The band of the O-H stretch of hydrogen-bonded OH bonded to Si (the higher in wavenumber of 2 such; one mode per cell) at the reacting site before the step O-H* + Hf(NEtMe)4 → O-Hf(NEtMe)3* + HNEtMe on SiO<sub>2</sub> (amorphous, surface OH: 4.1 nm⁻²) (1.5 nm² supercell) was studied in r²SCAN+rVV10 (remark: such values missed their lab check in r2SCAN+rVV10; one small patch, and a learned potential made the glass), where its harmonic frequency equals 3604 cm^-1 and its ω<sub>harm</sub> (D in place of H) equals 2624 cm^-1.
Within rev-vdW-DF2, the band of the symmetric B-H stretch of BH2 bonded to Si (one mode per cell) at the reacting site after the step BH3(g) → BH2* + H* (at two bonded surface atoms (bare Si and bare Si)) on (110)-oriented silicon with hydrogen surface termination outside the reaction site (1.3 nm² supercell) (remark: the product may have lower forms) is found to have a harmonic frequency of 2506 cm^-1.